Calculations on a stack of α-In2Se3 (fourfold side down), α-In2Se3 (fourfold side down) and α-In2Se3 (fourfold side up) (bottom to top) in AbBcA BcCaB CbAaC stacking (site letters run upward through the stack, cations lowercase and anions uppercase) with r2SCAN+rVV10 (remark: not checked against measurements; rough, as the gap is nearly or fully closed) yield an out-of-plane distance between the interfacial atomic planes of layers 1 and 2 from the bottom of 3.060 Å and an out-of-plane distance between the interfacial atomic planes of layers 2 and 3 from the bottom of 3.065 Å.
Calculations on the CsCl-type NiAl(110) / CsCl-type RhAl(110) junction (stacking listed from the bottom, up to 2% strain, close-packed rows aligned) with PBEsol + Landauer transport (remark: the same calculation in r2SCAN missed its lab check on sharp joins of pure metals; an idealized interface) yield a resistance-area product of 2.21 fΩ m², a mean electron reflectivity (incidence from the lower NiAl) of 74.1 %, a mean electron reflection probability for incidence from the upper RhAl of 41.6 % and a conductance per area from the Landauer formula of 0.2621 ×10¹⁵ S/m².
Calculations on Heusler InAu$_2$Lu with PBEsol + Boltzmann transport with electron-phonon scattering (remark: the same calculation in r2SCAN missed its lab check; the phonons aren't converged) yield a ρ$_{ph}$(295 K) of 16.4 uOhm cm and an electron mean free path λ at 295 K, from the ρλ product and the phonon-limited resistivity of 6.54 nm.
With r2SCAN+rVV10 + SOC, we obtain for interstitial N inside the layer in free-standing monolayer 1T-SnSe2 (remark: the same atoms are lower as another defect; such values missed their lab check) an acceptor level (0/-) above E$_v$ of 0.75 eV, an acceptor level (0/-) below E$_c$ of 0.32 eV and a vacuum-aligned ε(0/-1) of -5.54 eV.
With RPBE on rescaled rev-vdW-DF2 geometries, we obtain for the As_Al defect 4.4 Å beneath the Al/Ir-terminated (110) surface of IrAl (remark: the same calculation in rev-vdW-DF2 missed its lab check on pure metals) a reaction energy of As-for-Al substitution by AsH$_3$ gas, with 3/2 H$_2$(g) and solid Al as by-products of 3.05 eV.
With DD-PBE0 on HSE06 geometries, we obtain for the C$_{\mathrm{N}}$–H$_{\mathrm{i}}$ complex in Si$_2$N$_2$O (disilicon dinitride oxide) (space group Cmc2$_1$) (charge -1, spin 1/2, about C1 symmetry, nucleus: Si with 1 O at 1.64 Å, 2 N at 1.73 to 1.74 Å and 1 C at 1.78 Å, 2.44 Å from the atom with the most spin) (remark: this charge is never the stable one) a site spin magnetisation (Voronoi-cell integration) of 0.024 electrons.
Calculations on a 6-atom Ag cluster on monolayer h-BN (lowest form found, unreacted with the surface) with rev-vdW-DF2 (remark: the same calculation in r2SCAN+rVV10 missed its lab check; the program warned about an electronic state) yield an E_(N−1) + E$_1$ − E$_N$ (adsorbed clusters and isolated adatom) of 2.25 eV.
With r2SCAN+rVV10, we obtain for atomic N adsorbed on amorphous HfO2 with 6.7 OH per nm² (coverage 0.84 per nm²) (remark: one small patch, and a learned potential made the glass; a bond of the surface opens) a Q$_{Bader}$(adsorbate), net of -0.54 e, a VL shift upon adsorption of 0.14 eV and an unsigned net spin moment of the adsorbate by Hirshfeld population analysis of 0.61 Bohr magnetons.
Calculations on the gas-phase oxidative addition of Si$_2$H$_6$ to Pt(PF$_3$)$_3$ to form Pt(SiH$_3$)$_2$(PF$_3$)$_3$ with transition-state theory with Eckart tunneling on PBE0-D3(BJ)//ωB97X-D3(BJ) (remark: the same calculation in ωB97M-V missed its lab check on rates; may be far slower at low pressure) yield a log10 rate constant (cm3 molecule-1 s-1, 100 °C, high-P limit) of -16.0, a log10 rate constant (cm3 molecule-1 s-1, 200 °C, high-P limit) of -15.7, a log10 rate constant (cm3 molecule-1 s-1, 300 °C, high-P limit) of -15.5 and a log10 rate constant (cm3 molecule-1 s-1, 400 °C, high-P limit) of -15.3.
With a collision-limit estimate on r2SCAN-D4//PBE0-D3(BJ), we obtain for the gas-phase reaction ZnH(NEt2) → Zn(NEt2) + H (remark: not checked against measurements) a log10 of an upper bound on the high-pressure rate constant in s⁻¹ at 200 °C of -20.2, a log10 of an upper bound on the high-pressure rate constant in s⁻¹ at 300 °C of -13.7 and a log10 of an upper bound on the high-pressure rate constant in s⁻¹ at 400 °C of -9.1.
Calculations on H interstitial near the amorphous HfO$_2$/amorphous SiO$_2$ interface (on the a-SiO$_2$ side, 4.0 Å from interface 2, bonds: 1 O at charge +1, 1 Si at charge -1) with HSE06 hybrid DFT (remark: one site in one model) yield a net spin magnetic moment in charge state 0 of 1 Bohr magnetons, an IAO charge of the H atom, charge state 0 of 0.01 e and a max. Hirshfeld spin per atom (H, q = 0) of 0.91 Bohr magnetons.
With r2SCAN meta-GGA, we obtain for the point defect Li$_{\mathrm{Si}}$ in alpha-silicon nitride (space group P31c) (at the 6c position, 4 × N at ⟨d⟩ = 1.74 Å) an unpaired-electron count n$_{unp}$ at a net charge of -3 of 0.0.